Compound	Case	Functional	Remark	Arrhenius activation energy of molecular desorption at 250 °C [eV]	lg(A/s⁻¹) for desorption of the undissociated molecule, T = 250 °C	Decadic logarithm of the molecular desorption rate constant in s⁻¹ at 150 °C	Decadic logarithm of the molecular desorption rate constant in s⁻¹ at 250 °C	Decadic logarithm of the molecular desorption rate constant in s⁻¹ at 350 °C
amorphous SiO$_2$ with 4.1×10¹⁴ OH/cm²	(1,3-cyclohexadiene)(p-cymene)ruthenium adsorbed on a full inhibitor layer of bis(dimethylamino)dimethylsilane (bound by SiMe2(NMe2)2 + H* → SiC4H12N* + C2H7N; 2.1 per nm²), 1.45 nm² supercell	transition-state theory on r2SCAN+rVV10	not checked against measurements; one patch of a glass that a learned potential made; the slab has a lower form; with estimated vibrations	0.72	18.9	10.4	12.0	13.1